According to PET-OMat-S (machine-learned potential), PtNi$_{3}$As$_{8}$ (R$\bar{3}$) has a compression modulus of 117 GPa.
At the PET-OMAD-S (machine-learned potential) level, WTaCN (Pmm2) shows a compression modulus of 342 GPa.
According to PET-OMAD-S (machine-learned potential), Cd$_{8}$Se$_{4}$TeS$_{3}$ (R3m) has a compression modulus of 53 GPa.
At the SevenNet-l3i5 (machine-learned potential) level, Mn$_{3}$Cd$_{2}$ZnTe$_{6}$ (P312) (remark: not the ground state) shows a compression modulus of 46 GPa.
At the GFN1-xTB (tight binding) level, Ge2Sn3Si3 (R3m) shows a compression modulus of 63 GPa.
At the GGA-PBEsol level, LaSi$_{2}$NbO$_{8}$ (I$\bar{4}$m2) shows a compression modulus of 183 GPa.
According to PBE+D3(BJ), GaAl$_{2}$Li$_{3}$S$_{6}$ (C2) has a compression modulus of 29 GPa.
According to GGA-PBEsol, ZrMoN2 (P-6m2) has a compression modulus of 302 GPa.
According to GGA-PBE, TaNb2P3 (Fdd2) has a compression modulus of 194 GPa.
According to GGA-PBEsol, Al$_{2}$InAs$_{2}$Sb (P3m1) has a compression modulus of 57 GPa.
At the Stillinger-Weber (force field) level, CdZnS$_{2}$ (P$\bar{4}$m2) shows a compression modulus of 74 GPa.
According to DFT-LDA, TiZrBa$_{2}$O$_{6}$ (Fm$\bar{3}$m) has a compression modulus of 185 GPa.
At the LAK level, ScIn3N4 (Pm-3m) shows a compression modulus of 173 GPa.
According to PET-MAD-S 1.6 (machine-learned potential), Zn$_{4}$Se$_{3}$Te (Amm2) has a compression modulus of 56 GPa.
Experimentally, InN (wurtzite, P63mc) has a bulk modulus of 144 GPa (X-ray diffraction). At the revPBE level, InN (F-43m) shows a compression modulus of 108 GPa.
According to PET-MAD-S 1.6 (machine-learned potential), Ga$_{2}$ZrHf$_{5}$N$_{2}$ (Cm) has a compression modulus of 129 GPa.